DFT results

- the gas-phase reaction Co(dmap)2 + H2O → Co(OH)(dmap) + Hdmap, dmap: 1-dimethylamino-2-propoxo: ωB97M(2)//PBE0-D3(BJ) (remark: not checked against measurements) reaction enthalpy at 298 K 141.2 kJ/mol
- gas-phase reaction AlH2(CH2CHCH2) → AlH(CH2CHCH2) + H: PBE0-D3(BJ) (remark: not checked against measurements) reaction enthalpy at 298 K 320.8 kJ/mol, reaction entropy at 298 K and 1 bar 110 J/(mol K)
- gas-phase reaction Si(OMe)4 → SiH(OMe)3 + HCHO: CCSD(T)//PBE0-D3(BJ) (remark: not checked against measurements) reaction enthalpy at 298 K 205.7 kJ/mol
- gas-phase reaction Ni(dmamp)2 + HF → NiF(dmamp) + Hdmamp, dmamp: 1-dimethylamino-2-methyl-2-propoxo: ωB97M(2)//PBE0-D3(BJ) (remark: not checked against measurements; far from the other functionals; a ground state's spin is unsure) reaction enthalpy at 298 K 114.4 kJ/mol
- gas-phase reaction SnH3I → SnH2 + HI: ωB97M-V//PBE0-D3(BJ) (remark: not checked against measurements) reaction enthalpy at 298 K 179.9 kJ/mol, Gibbs free energy of reaction at 298 K and 1 bar 138 kJ/mol, Gibbs free energy of reaction at 500 K and 1 bar 110 kJ/mol, Gibbs free energy of reaction at 700 K and 1 bar 82 kJ/mol
- gas-phase abstraction reaction of H atoms with Ti(CH<sub>3</sub>)Cl<sub>3</sub> to give Ti(CH<sub>3</sub>)Cl<sub>2</sub> and HCl: CCSD(T)//ωB97X-D3(BJ) (remark: the same calculation in ωB97M-V missed its lab check on transition metals' reaction enthalpies) enthalpy of reaction at 298 K -18.7 kJ/mol
- the gas-phase reaction Ru(Me-amd)2(CO)2 → Ru(Me-amd)(CH3)(CO)2 + CH3NCNCH3, Me-amd: N,N'-dimethylacetamidinate: PBE0-D3(BJ) (remark: not checked against measurements) reaction enthalpy at 298 K 207.6 kJ/mol, reaction entropy at 298 K and 1 bar 209 J/(mol K)
- gas-phase reaction MoOF2 → MoF2 + O: RPBE//PBE0-D3(BJ) (remark: not checked against measurements) reaction enthalpy at 298 K 684.6 kJ/mol
- gas-phase reaction RuCp2 + NH3 → RuCp(NH2) + CpH: ωB97M-V//PBE0-D3(BJ) (remark: not checked against measurements) reaction enthalpy at 298 K 300.1 kJ/mol, Gibbs free energy of reaction at 298 K and 1 bar 280 kJ/mol, Gibbs free energy of reaction at 500 K and 1 bar 266 kJ/mol, Gibbs free energy of reaction at 700 K and 1 bar 253 kJ/mol
- the gas-phase reaction Si3H8 → SiH3SiH + SiH4: PBE0-D3(BJ) reaction enthalpy at 298 K 247.0 kJ/mol, reaction entropy at 298 K and 1 bar 147 J/(mol K)
- the gas-phase reaction SiH3N(C(CH3)(NCH3))(CH3) → CH3NC(CH3)NCH2 + SiH4: r2SCAN+rVV10//PBE0-D3(BJ) (remark: not checked against measurements) reaction enthalpy at 298 K 179.0 kJ/mol
- gas-phase reaction InMe2(OtBu) → InMe2(OH) + Me2C=CH2: r2SCAN-D4//PBE0-D3(BJ) (remark: not checked against measurements) reaction enthalpy at 298 K 61.0 kJ/mol
- the gas-phase reaction CH3CH(CH3)NH2 → CH3CHNH2 + CH3: RPBE//PBE0-D3(BJ) reaction enthalpy at 298 K 295.1 kJ/mol
- gas-phase ligand exchange AlH(CH3)2 + AlH3 → AlH2(CH3) + AlH2(CH3): ωB97M-V//ωB97X-D3(BJ) (remark: not checked against measurements) enthalpy of reaction at 298 K -0.1 kJ/mol, reaction Gibbs energy Δ<sub>r</sub>G at 100 °C and 1 bar -6.0 kJ/mol, reaction Gibbs energy Δ<sub>r</sub>G at 200 °C and 1 bar -7.6 kJ/mol, reaction Gibbs energy Δ<sub>r</sub>G at 300 °C and 1 bar -9.2 kJ/mol, reaction Gibbs energy Δ<sub>r</sub>G at 400 °C and 1 bar -10.8 kJ/mol
- ligand-exchange pathway from MoCl<sub>4</sub> + SiH<sub>2</sub>I<sub>2</sub> to MoCl<sub>3</sub>I + SiH<sub>2</sub>ClI in the gas phase: r2SCAN-D4//ωB97X-D3(BJ) (remark: not checked against measurements) enthalpy of reaction at 298 K -20.9 kJ/mol
- gas-phase reaction TeH(OtBu) → TeH(OH) + Me2C=CH2: ωB97M(2)//PBE0-D3(BJ) (remark: not checked against measurements) reaction enthalpy at 298 K 71.1 kJ/mol
- gas-phase reaction SeH(nPr) → SeH2 + propene: PBE0-D3(BJ) (remark: not checked against measurements) reaction enthalpy at 298 K 87.1 kJ/mol, reaction entropy at 298 K and 1 bar 148 J/(mol K)
- the gas-phase protolysis Ir(acac)(cod) + N2H4 → Ir(NH2NH)(cod) + Hacac, Hacac: acetylacetone (enol), acac: acetylacetonate, cod: 1,5-cyclooctadiene: ωB97M-V//ωB97X-D3(BJ) (remark: this method missed its lab check on transition metals' reaction enthalpies) enthalpy of reaction at 298 K 108.9 kJ/mol, reaction Gibbs energy Δ<sub>r</sub>G at 100 °C and 1 bar 98.9 kJ/mol, reaction Gibbs energy Δ<sub>r</sub>G at 200 °C and 1 bar 95.7 kJ/mol, reaction Gibbs energy Δ<sub>r</sub>G at 300 °C and 1 bar 92.4 kJ/mol, reaction Gibbs energy Δ<sub>r</sub>G at 400 °C and 1 bar 89.0 kJ/mol
- gas-phase conversion of IrCl(CO)<sub>3</sub> to Ir(NH<sub>2</sub>NH)(CO)<sub>3</sub> via protonolysis by N<sub>2</sub>H<sub>4</sub> with release of HCl: ωB97M-V//ωB97X-D3(BJ) (remark: this method missed its lab check on transition metals' reaction enthalpies) enthalpy of reaction at 298 K 84.3 kJ/mol, reaction Gibbs energy Δ<sub>r</sub>G at 100 °C and 1 bar 89.6 kJ/mol, reaction Gibbs energy Δ<sub>r</sub>G at 200 °C and 1 bar 90.7 kJ/mol, reaction Gibbs energy Δ<sub>r</sub>G at 300 °C and 1 bar 91.6 kJ/mol, reaction Gibbs energy Δ<sub>r</sub>G at 400 °C and 1 bar 92.3 kJ/mol
- ligand-exchange pathway from HfI<sub>4</sub> + Al(CH<sub>3</sub>)<sub>3</sub> to Hf(CH<sub>3</sub>)I<sub>3</sub> + Al(CH<sub>3</sub>)<sub>2</sub>I in the gas phase: ωB97M-V//ωB97X-D3(BJ) (remark: not checked against measurements) enthalpy of reaction at 298 K 8.9 kJ/mol, reaction Gibbs energy Δ<sub>r</sub>G at 100 °C and 1 bar -2.3 kJ/mol, reaction Gibbs energy Δ<sub>r</sub>G at 200 °C and 1 bar -6.1 kJ/mol, reaction Gibbs energy Δ<sub>r</sub>G at 300 °C and 1 bar -10.1 kJ/mol, reaction Gibbs energy Δ<sub>r</sub>G at 400 °C and 1 bar -14.3 kJ/mol
- gas-phase reaction Si5H12 + HF → Si(SiH3)3F + SiH4: PBE0-D3(BJ) (remark: not checked against measurements) reaction enthalpy at 298 K -65.4 kJ/mol, reaction entropy at 298 K and 1 bar 6 J/(mol K)
- gas-phase oxidative addition Ir(C2H4)(acac) + SiH4 → IrH(C2H4)(SiH3)(acac), acac: acetylacetonate: PW6B95-D3(BJ)//ωB97X-D3(BJ) (remark: the same calculation in ωB97M-V missed its lab check on transition metals' reaction enthalpies) enthalpy of reaction at 298 K -226.0 kJ/mol
- the gas-phase abstraction TiF4 + CH3 → TiF3 + CH3F: PBE0-D3(BJ)//ωB97X-D3(BJ) (remark: the same calculation in ωB97M-V missed its lab check on transition metals' reaction enthalpies) enthalpy of reaction at 298 K 84.4 kJ/mol
- the gas-phase reaction Pb(NEtMe)2 → Pb(NHMe)(NEtMe) + C2H4: r2SCAN-D4//PBE0-D3(BJ) (remark: not checked against measurements) reaction enthalpy at 298 K 79.1 kJ/mol
- gas-phase reaction BiH2(OiPr) → BiH + iPrOH: ωB97M-V//PBE0-D3(BJ) (remark: not checked against measurements; spin-orbit coupling is treated only roughly) reaction enthalpy at 298 K -1.7 kJ/mol, Gibbs free energy of reaction at 298 K and 1 bar -43 kJ/mol, Gibbs free energy of reaction at 500 K and 1 bar -72 kJ/mol, Gibbs free energy of reaction at 700 K and 1 bar -101 kJ/mol
- gas-phase reaction CH3C(NH)NH2 → NH2CNH + CH3: ωB97M(2)//PBE0-D3(BJ) (remark: not checked against measurements) reaction enthalpy at 298 K 384.3 kJ/mol
- the gas-phase reaction SiHMe(OEt)2 + NH3 → SiH(NH2)(OEt)2 + CH4: ωB97M(2)//PBE0-D3(BJ) reaction enthalpy at 298 K -67.4 kJ/mol
- the gas-phase reaction Si3H8 → SiH3SiH2 + SiH3: PBE0-D3(BJ) (remark: not checked against measurements) reaction enthalpy at 298 K 305.3 kJ/mol, reaction entropy at 298 K and 1 bar 166 J/(mol K)
- the gas-phase reaction MoO2Br2 + SiH(NH2)3 → MoH(O)(OSi(NH2)3)Br2, second reactant: a molecular model of a hydride on nitride; surface modeled: silicon nitride: PBE0-D3(BJ)//ωB97X-D3(BJ) (remark: not checked against measurements; the new group bends back onto the metal, which a surface may not allow) enthalpy of reaction at 298 K -111.9 kJ/mol
- gas-phase reaction Bi(OEt)3 → Bi(OH)(OEt)2 + C2H4: PBE0-D3(BJ) (remark: not checked against measurements) reaction enthalpy at 298 K 66.2 kJ/mol, reaction entropy at 298 K and 1 bar 160 J/(mol K)
- gas-phase reaction VO(NMe2)3 → V(O)H(NMe2)2 + MeN=CH2: ωB97M(2)//PBE0-D3(BJ) (remark: not checked against measurements) reaction enthalpy at 298 K 174.2 kJ/mol
- gas-phase reaction Hf(CH3)2Cp2 + Si(NH2)4 → Hf(CH3)(NH2)Cp2 + Si(CH3)(NH2)3, second reactant: a molecular model of an amino group; surface modeled: silicon nitride: PW6B95-D3(BJ)//ωB97X-D3(BJ) (remark: not checked against measurements) enthalpy of reaction at 298 K -35.2 kJ/mol